{"compound": "low-cristobalite SiO2(101) (single-silanol coverage: 4.9 nm⁻²)", "system": "band of the C-H stretch of CH bonded to two C and Ir (4 modes per cell) at the reacting site after the step O-H* + Ir(MeCp)(chd) → O-Ir(chd)* + MeCpH (chd = 1,3-cyclohexadiene), cell area 1.6 nm²", "method": "DFT-PBEsol", "remark": "not checked against measurements; the product may have lower forms", "absolute IR intensity A per cell (E-field perpendicular to the surface) [km/mol]": 4.4}
{"compound": "amorphous InGaZnO4 with 6.9 OH per nm²", "system": "band of the Ga-O stretch of OH bonded to Ga (one mode per cell) at the reacting site before the step O-SiH2(NHtBu)* + H2O → O-SiH2(OH)* + tBuNH2 (earlier: SiH2(NHtBu)2 binds at O-H and loses NHtBu as tBuNH2), 1.2 nm² cell", "method": "DFT-PBEsol", "remark": "not checked against measurements; one small patch, and a learned potential made the glass", "absolute IR intensity A per cell (E-field perpendicular to the surface) [km/mol]": 8.3}
{"compound": "pristine Si(100) in the p(2×2) asymmetric-dimer structure", "system": "band of the antisymmetric deformation of CH3 bonded to N (4 modes per cell) at the reacting site after the step SiMe3(NMe2) → SiMe3* + NMe2*, cell area 1.2 nm²", "method": "r2SCAN+rVV10", "remark": "not checked against measurements; the product may have lower forms", "absolute IR intensity A per cell (E-field perpendicular to the surface) [km/mol]": 5.7}
{"compound": "a-HfO2 with 6.7 surface OH sites per nm²", "system": "band of the antisymmetric Mo-O stretch of O bonded to Hf and Mo (one mode per cell) at the reacting site after the step O-H* + MoO2Cl2 → O-MoO2Cl* + HCl, cell area 1.2 nm²", "method": "DFT-PBEsol", "remark": "not checked against measurements; one small patch, and a learned potential made the glass; the product may have lower forms", "absolute IR intensity A per cell (E-field perpendicular to the surface) [km/mol]": 8.8}
{"compound": "(0001) face of beta-Si3N4 carrying 6.0 OH sites and 6.0 NH sites per nm²", "system": "band of the bend of OH bonded to Si (mixed with the Si-O stretch of OH bonded to Si; the lower in wavenumber of 2 such; one mode per cell) at the reacting site after the step O-H* + HfCl4 → O-HfCl3* + HCl, cell area 1.5 nm²", "method": "HSE06-D3(BJ)", "remark": "not checked against measurements; the product may have lower forms", "absolute IR intensity A per cell (E-field perpendicular to the surface) [km/mol]": 27}